Simulation summary

tetragonal BaO2 (space group I4/mmm) / r2SCAN / elastic stiffness constant C11: 138 GPa / elastic stiffness constant C12: 69.5 GPa / elastic stiffness constant C13: 35.6 GPa / elastic stiffness constant C33: 142 GPa / elastic stiffness constant C44: 31.1 GPa / elastic stiffness constant C66: 51.9 GPa
Sc4Hf2Sn3N3 (space group C2/c, no. 15) / r2SCAN / V/N: 16.8 Å³ per atom